| compound | space group | case | theory | remark | result |
|---|---|---|---|---|---|
| cubic Ti3AuN | No. 221 | +1% biaxial strain in the (001) plane | DFT (r2SCAN) | - | lowest optical phonon frequency at Γ (imaginary shown as negative) 129.7 1/cm |
| tetragonal MgScTa | No. 107 | - | DFT (PBEsol) | - | average DOS within approximately ±0.2 eV of the Fermi level 0.582 states/eV per atom; avg. Fermi velocity v_F 2.518 10⁵ m/s; G_VRH 33.37 GPa; Young's modulus (Voigt–Reuss–Hill average) 87.38 GPa; C11 177.4 GPa; C12 19.84 GPa |
| monoclinic Nb9Fe2Ru | No. 12 | +1% biaxial strain in the (001) plane | DFT (PBEsol) | without LO-TO splitting | highest-frequency Γ mode without LO–TO splitting 268 1/cm |
| orthorhombic TiAuZnAl | No. 47 | - | DFT (LDA) | - | average DOS within approximately ±0.2 eV of the Fermi level 0.534 states/eV per atom; avg. Fermi velocity v_F 4.535 10⁵ m/s |
| tetragonal ScGaAl2N4 | No. 111 | -3% uniaxial strain along [001] | DD-r2SCANH | - | calculated minimum vertical band gap 5.174 eV |
| monoclinic Li4IrO4 | No. 12 | - | hybrid DFT (HSE06) | not the ground state | calculated bandgap 2.2 eV |
| K4ZnSb2 | R-3m | -2% biaxial strain in the (10-10) plane | r2SCAN+D4 | - | calculated bandgap 1.4 eV |
| rhombohedral ordered In0.5Al0.5Sb | No. 160 | +1.5% biaxial strain in the (0001) plane, other dimensions held | B3PW91 | - | calculated minimum vertical band gap 1.176 eV |
| monoclinic ordered Hf0.2Ti0.8S2 | No. 12 | - | rVV10 | - | lowest optical phonon frequency at Γ (imaginary shown as negative) -98.63 1/cm |
| Ti3WCN | Imm2 | - | DFT (PBEsol) | - | polycrystalline P-wave velocity 6.730 km/s; transverse sound velocity v_t of the polycrystalline aggregate 3.751 km/s; elastic Debye temperature θ_D 535.6 K |
| LiNbO3-type lithium metatantalate | - | +1.6% biaxial strain in the (10-10) plane, other dimensions held | DFT (PBEsol) | without LO-TO splitting | highest-frequency Γ mode without LO–TO splitting 889 1/cm |
| tetragonal Cu4Ag4Ge | No. 139 | - | MACE-MPA-0 (machine-learned potential) | - | formation energy per atom 0.1 eV atom⁻¹ |